Computed values

formula & space group & functional & remark & calculated minimum direct energy gap [eV] \\
\hline
monoclinic SnPt$_3$Se$_8$ & C2/m & OFR2 & doubtful: the gap is so narrow that the bands may be crossed or inverted & 0.603 \\
rhombohedral CsAgBr$_2$ & R$\bar{3}$m & HSE06 & - & 3.685 \\